First-principles data

According to r2SCAN with HSE06 band edges, a manganese atom occupying a titanium lattice site (Mn_Ti) in ordered PbZr0.5Ti0.5O3 (R3m, no. 160) (remark: a charge may not be stable; such peaks were too low in GaN; this method missed its lab check on levels) has an emission peak if radiative (hole capture at charge -1) of 1.13 eV.
According to HSE06 on r2SCAN geometries, an In atom (bonded to 5 O; to 6 O without the defect; 2.17 Å from the defect) at an O vacancy (charge 0; the missing O was bonded to 2 In, 1 Ga and 1 Zn; nearest metals Zn at 1.5 Å, Ga at 1.7 Å, In at 2.2 Å, In at 2.7 Å and In at 3.2 Å) in a-In–Ga–Zn–O with cation ratio In:Ga:Zn = 3:2:1 (remark: such values missed their lab check, which had only other elements; a learned potential made the glass) has a quadrupole coupling C_Q of ¹¹⁵In of 227 MHz.
According to ωB97M-V/SMD//B3LYP-D4, the InCl2(H2O)-OIn(OH)2(H2O) cluster model of In2O3 at the intermediate of its aqueous In-O bond cleavage by HF with H3O⁺ (3 further explicit waters, etchant at 1 mol/L, its parts already together, a path on which the metal first binds the new group; at this point: with the bond whole and a new group other than water on the metal) has a In-O Wiberg bond order (bond to the leaving group) of 0.36, an intrinsic atomic orbital charge on the central In of 1.35 e, an intrinsic atomic orbital charge on the leaving O of -0.90 e and a In-F Wiberg bond order (new bond) of 0.35.
According to rev-vdW-DF2, RuO4 on θ-TaN(0001) with a full NH layer in place of the next N layer (molecular adsorbate, areal density 1.12 nm⁻²) (remark: not checked against measurements; an idealized termination; a bond of the surface opens) has an adsorption energy (negative if bound) of -2.29 eV.
According to HSE06 on r2SCAN geometries, an O atom (bonded to 1 Ga and 3 Zn; 2.93 Å from the defect) at an O vacancy holding one H (charge +1; as H on metal; the missing O was bonded to 1 Ga and 3 Zn; nearest metals Zn at 1.8 Å, Zn at 1.8 Å, Zn at 2.2 Å, Ga at 2.7 Å and Zn at 3.3 Å) in a-In–Ga–Zn–O with cation ratio In:Ga:Zn = 1:1:2 (remark: such values missed their lab check; a learned potential made the glass) has a quadrupole coupling C_Q of ¹⁷O of -2.37 MHz.
According to DFT-PBEsol, a 6-atom iridium nucleus on the clean monoclinic ZrO2(-111) surface (unreacted adsorbed state) (remark: the same calculation in r2SCAN+rVV10 missed its lab check) has an energy of the heaped or upright form less the flat-lying form of -0.40 eV.
According to HSE06 + a hydrogenic model with r2SCAN's band mass, Be on In's site in zinc-blende InSb (F-43m) (remark: an unsure finite-size correction; spin-orbit coupling matters here, and is left out; this method missed its lab check) has a transition level above valence band (0/-1) of 0.02 eV and a transition level below conduction band (0/-1) of 0.35 eV.
According to LDA on r2SCAN+rVV10 geometries, a free-standing (011)-oriented film of polar orthorhombic HfO2 (Pmn21, 5 cation layers thick) (indexed on a 3.4 × 5.1 × 3.8 Å cell, 1 HF adsorbed on each face per 43 Å² cell, faces labelled by the as-cut polarization) (remark: not checked against measurements; the film left that phase as it relaxed, and what it became depends on the search) has an excess energy per surface area (mean of both faces, relative to the crystal and free HF at 0 K) of 0.263 J/m² and an energy relative to the bulk monoclinic (P21/c) phase and free HF at 0 K of 172.2 meV per cation.
At the HSE06 on r2SCAN geometries (VASP) level, interstitial Li at the stacking fault (4,1) on (0001) in SiC (P63mc) (4H polytype, Zhdanov numbers counted towards the Si face, charge +1) (remark: not checked against measurements; uncertain by about 0.005 eV from the potential step across the fault) shows a segregation energy (on the lowest site near the fault's middle, negative if bound, from the side of the polar fault on which the guest's energy is lower) of 0.009 eV.
According to r2SCAN on HSE06 geometries, an antimony atom occupying a germanium lattice site complexed with a vacant germanium site (Sb_Ge–Va_Ge) in argutite (GeO2) (charge -2, spin 1/2, about C1 symmetry, nucleus: Ge with 6 O at 1.85 to 1.91 Å, 1.91 Å from the atom with the most spin) (remark: the isotropic part lacks core polarization) has an isotropic ⁷³Ge hyperfine coupling a of 11.6 MHz and an axial ⁷³Ge hyperfine coupling b (A∥ = a + 2b) of -0.25 MHz.
According to vdW-DF2, CF2 on the W-ended clean WC(0001) slab (molecular adsorbate, areal density 1.14 nm⁻²) (remark: at best metastable, as a reacted form is lower in r2SCAN+rVV10) has a shortest bond from adsorbate C to surface W of 2.13 Å.
At the HSE06 ΔSCF on r2SCAN geometries level, a Zn atom (neighbours O at 1.95, 1.98 and 2.05 Å; H at 1.57 Å; nearest metal Zn at 2.63 Å; 1.57 Å from the defect) at an O vacancy with one H 2.2 Å away (charge -1; as H on metal; the missing O was bonded to 4 Zn; the metals nearest to the vacant site are Zn at 1.6 Å, Zn at 1.6 Å, Zn at 1.9 Å, Zn at 2.3 Å and Zn at 3.4 Å) in amorphous indium zinc oxide with an atomic In:Zn ratio of 1:5 (remark: not checked against measurements; a learned potential made the glass; it may ionize in a larger cell; metals trap two of the electrons, and in HSE06 such forms are almost never as stable as charge +1; without the cell's charged background, about 0.2 eV higher per unit of positive charge) shows a core-level Zn 2p binding-energy shift (relative to its element's mean in the defect-free film) of -0.01 eV.
At the DLPNO-CCSD(T)/CBS//B3LYP-D4 plus ωB97M-V/SMD solvation with no outer waters level, aqueous [WO3(OH)]⁻ + C7H6O3 ⇌ [WO2(C7H4O3)(OH)(H2O)]⁻ (ligand, in any protonation state: salicylate) (remark: not checked against measurements, and ωB97M-V/SMD's mean absolute error on binding constants is 9.3 log units) shows a log10 of the equilibrium constant at 25 °C of 1.5.
According to rev-vdW-DF2, the reaction Co(acac)3(g) + 3/2 SiH3Cl(g) → CoSi(s) + 21/8 CH3CHCHC(CH3)O(g) + 1/2 SiHCl3(g) + 3/2 CO2(g) + 3/8 CO(g) + 2 H2(g) (acac: acetylacetonate) (remark: this method missed its lab check, putting depositions too far uphill) has an electronic reaction energy of 0.75 eV, a reaction free energy with each gas at 1 bar (200 °C) of -2.91 eV, a reaction free energy with each gas at 1 bar (300 °C) of -3.61 eV and a reaction free energy with each gas at 1 bar (400 °C) of -4.31 eV.
At the DFT-r2SCAN level, Ni3Si (Pm-3m, no. 221) (L1_2 structure, uniaxial tension along [111], all other stress components relaxed) shows a strain energy (at 1% tensile strain) of 1.3 meV/atom, a strain energy (at 2.5% tensile strain) of 7.3 meV/atom, a strain energy (at 5% tensile strain) of 27.1 meV/atom and a strain energy (at 7.5% tensile strain) of 57.0 meV/atom.
At the DFT-r2SCAN level, a zinc atom occupying a gallium lattice site complexed with a vacant arsenic site (Zn_Ga–Va_As) in cubic GaAs (total spin moment of 1 μB in the +1 charge state and 0 μB in the 0 charge state, with a metastable structure in the 0 charge state) (remark: one charge is never the lowest (negative U); one vibration describes it poorly; one charge would lose its carrier to a band; from an extrapolated curve; such values missed their lab check) shows a Huang Rhys factor (charge +1, from the geometry of charge 0) of 65.
According to DFT-r2SCAN, a silicon atom occupying a boron lattice site complexed with a silicon atom occupying a boron lattice site (Si_B–Si_B) in c-BAs (energetically preferred configuration in each charge state) (remark: the pair may not be bound; not checked against measurements) has a transition level above valence band (+2/+1) of 1.06 eV, a pressure coefficient of the transition level's height above the valence band (+2/+1) of -9 meV/GPa and a pressure coefficient of the transition level's depth below the conduction band (+2/+1) of 2 meV/GPa.
At the r2SCAN-D4//ωB97X-D3(BJ) level, the reactant complex of the gas-phase ligand exchange MoHCp(CO)3 + Al(CH3)3 → Mo(CH3)Cp(CO)3 + AlH(CH3)2 (S = 0) (remark: not checked against measurements) shows an enthalpy at 298 K relative to the separated reactants of -34.4 kJ/mol.
According to r2SCAN molecular dynamics, the recoil ejection of SiCl from the surface of (100) face of Si0.5Ge0.5, 2×1 reconstructed and covered with one hydrogen per dimer atom, after gaining 0.8 HCl units per square nanometer (outward-normal kick to the whole SiCl group, 1 Si-Si and 2 Si-Ge bonds to the surface, Si 1.93 Å below the highest atom, 1.22 nm² cell, 0 K, one trajectory, 8.763 eV recoil) has a magnetic moment within the SiCl's atomic spheres (at 118.64 fs) of 0.21 μB, a magnetic moment within the SiCl's atomic spheres (at 147.24 fs) of 0.28 μB and a magnetic moment within the SiCl's atomic spheres (at 182.44 fs) of 0.27 μB.
At the RPBE ΔSCF on r2SCAN+rVV10 geometries level, a C atom (bonded to H, 2 C and Hf) of intact adsorbed HfCp(NMe2)3 on Ir(111) (clean surface) (surface coverage 0.98 nm⁻²) (remark: its lab check passed, but had no case like this; partly dissociated, with a bond stretched by over 18%) shows a core-level C 1s binding energy (from the Fermi level, calibrated to one measured line) of 283.67 eV.
At the r2SCAN+rVV10 level, the etch step (*O)3SiF + H2O(g) → (*O)2SiF(OH) + *OH (H2O breaking the Si-O back bond) on α-cristobalite SiO2(101) surface with 4.9 NH2 groups per nm² (A_cell = 1.63 nm²) (remark: the surface is metastable, as it has a lower form; charges from the smooth valence density) shows a Bader charge of the reacting Si atom at the transition state of 3.26 e and a Bader charge of the reacting H atom at the transition state of 0.65 e.
At the rev-vdW-DF2 on r2SCAN+rVV10 geometries level, the reaction Si-O + CH3OH → Si-OCH3 + H-O of one molecule with one Si-O bond in vitreous Si2N2O (lowest value found among bonds of this type) (remark: the same calculation in r2SCAN+rVV10 missed its lab check on reaction energies; a learned potential made the glass; the attacked bond doesn't fully break) shows a reaction energy (from the free gas and the empty glass, negative if favourable) of -0.48 eV.
At the DFT-r2SCAN level, an O atom (bonded to 2 In and 2 Zn; 2.90 Å from the defect) at an O vacancy holding two H (charge 0; as two H on metals; the missing O was bonded to 1 In and 2 Zn; nearest metals Zn at 1.9 Å, In at 2.1 Å, Zn at 2.1 Å, Zn at 2.8 Å and Zn at 3.0 Å) in a-In–Ga–Zn–O with cation ratio In:Ga:Zn = 5:1:6 (remark: not checked against measurements; a learned potential made the glass; includes a lasting rearrangement of the glass; with the core hole its sign may differ) shows an initial-state O 1s binding-energy shift (relative to its element's mean in the defect-free film) of 0.34 eV and an initial-state O 1s binding-energy shift (relative to the same atom without the defect) of 0.01 eV.
At the DFT-r2SCAN level, BaF2 (Fm-3m, no. 225) (CaF2-type, under pure shear stress on (001) along [110]) shows a true shear stress (at 21% shear strain) of 4.61 GPa.